First-principles data

HSE06 gives Li2Cu2TiS4 in I-42m a calculated smallest valence-to-conduction band separation at the same k-point of 2.91 eV, a density of 3.05 g/cm^3 and an energy relative to competing phases of -1 meV atom⁻¹.

PBEsol, harmonic predicts that LiIrSb in P4/nmm (element: Sb) has a lowest zone-centre optic phonon wavenumber calculated with PBEsol (negative when imaginary) of 88 cm^-1, a highest zone-centre vibrational frequency in PBEsol neglecting LO–TO splitting of 349 cm^-1, a lowest cell-doubling zone-boundary phonon frequency from PBEsol (imaginary frequencies given as negative) of 13 cm^-1, a largest imaginary phonon frequency from PBEsol (shown as negative, 0 if none) of 0 cm^-1, an ω$_{max}$ (PBEsol phonons) of 349 cm^-1 and an average phonon frequency (PBEsol) of 197 cm^-1.

r2SCAN predicts that calcium magnesium nitride (CaMg$_{2}$N$_{2}$) in P$\bar{3}$m1, No. 164 has a total (electronic + ionic) dielectric constant of 16.0.

r2SCAN+rVV10 gives elpasolite Cs2LiYCl6 in Fm-3m a formation energy from the elements of -2.54 eV atom⁻¹.

r2SCAN predicts that MgZr$_{2}$Tl in P4/mmm, No. 123 has a formation energy from the elements of -0.02 eV atom⁻¹.

r2SCAN+rVV10 gives TlYTe$_{2}$ in R$\bar{3}$m, No. 166 an electron DOS mass of 2.99 mₑ, a smallest principal value of the conduction-band effective mass tensor of 0.42 mₑ, a maximum directional electron effective mass of 5.34 mₑ, a splitting between the lowest and next conduction bands at the conduction band minimum of 0.62 eV, a valence-band DOS effective mass of 0.22 mₑ and a lowest hole effective mass in any crystal direction of 0.16 mₑ.

r2SCAN predicts that LuNi$_{2}$Si$_{2}$ in I4/mmm, No. 139 has a solar absorption efficiency of a flat surface of 41 %, a negative of the ratio of the real to the imaginary part of the permittivity at 633 nm of 0.26, a spectral reflectance at 633 nm of 51 %, a polarization contrast in reflectance at 633 nm of 12 points and a ratio of the second-largest to the largest principal plasma energy of 0.76.

r2SCAN predicts that LiGa$_{3}$Sb$_{2}$Se$_{2}$ in P$\bar{4}$m2, No. 115 has a density of 4.90 g/cm^3, an energy relative to competing phases of 53 meV atom⁻¹ and a cohesive energy of 3.12 eV atom⁻¹.